α-cristobalite SiO₂(101) slab with 4.9 single Si–OH groups per square nanometer of surface, reaction O-Si(SiCl3)Cl2* + H2O + NH3 → O-Si(SiCl3)Cl(OH)* + NH3·HCl (co-reactant's ligand exchange; following O-H* + Si2Cl6 → O-Si(SiCl3)Cl2* + HCl; the grafted Si is bonded to one O of the surface; SiCl3 = trichlorosilyl), calculated in a cell of 1.63 square nanometers by rev-vdW-DF2//r²SCAN+rVV10 (remark: not checked against measurements) → ΔE_coads, both molecules before reaction, negative if bound -1.23 eV, pre-desorption reaction energy E_rxn (vs. separated reactants) -2.16 eV